Simulation summary

Task: estimate the hybrid DFT (HSE06) result for substitutional N on the Se site in freestanding 1T-SnSe<sub>2</sub> monolayer (remark: a lower bound, as the guest's own compounds aren't counted; not checked against measurements).
Answer: ΔE<sub>f</sub>, neutral charge state, Sn-rich, N supplied by N<sub>2</sub> gas 2.44 eV and ΔE<sub>f</sub>, neutral charge state, Se-rich, N supplied by N<sub>2</sub> gas 3.05 eV

Q: What does hybrid DFT (HSE06) give for substitutional N on the Si site in freestanding WSi<sub>2</sub>N<sub>4</sub> monolayer (remark: not checked against measurements)?
A: The formation energy when neutral (from N2 gas and diamond-structure Si) is 9.75 eV.

Task: estimate the rev-vdW-DF2 result for Te on Se's site in free-standing monolayer 1T-HfSe2 (remark: not checked against measurements).
Answer: neutral-defect formation energy with μ_Te and μ_Se from solid Te and solid Se 0.84 eV

Task: estimate the rev-vdW-DF2 result for C replacing B next to a vacant N site in a free-standing h-BN monolayer (remark: not checked against measurements).
Answer: formation energy when neutral (from graphite, α-B and N2 gas) 9.92 eV

Task: estimate the r²SCAN+rVV10 result for Zr substituting for W in free-standing monolayer 2H-WS<sub>2</sub> (remark: not checked against measurements).
Answer: formation enthalpy of the neutral defect with respect to hcp Zr and bcc W -0.64 eV

Q: What does rev-vdW-DF2 give for substitutional Fe on the Pt site in freestanding 1T-PtSe<sub>2</sub> monolayer (remark: a lower bound, as the guest's own compounds aren't counted; not checked against measurements)?
A: The E^f(q = 0) at the Pt-rich limit, Fe chemical potential set by bulk bcc Fe is 0.82 eV and the E^f(q = 0) at the Se-rich limit, Fe chemical potential set by bulk bcc Fe is -0.05 eV.

Q: What does r²SCAN+rVV10 give for Ru substituting for Se in free-standing monolayer 2H-WSe<sub>2</sub> (remark: not checked against measurements)?
A: The formation energy when neutral (from hcp Ru and solid Se) is 4.59 eV.

Q: What does hybrid DFT (HSE06) give for a single Ta-for-Mo substitution in a freestanding 2H-MoS<sub>2</sub> monolayer strained in plane to ε<sub>xx</sub> = ε<sub>yy</sub> = +4% (remark: not checked against measurements)?
A: The charge-neutral formation energy with respect to bcc tantalum and bcc molybdenum is -0.96 eV.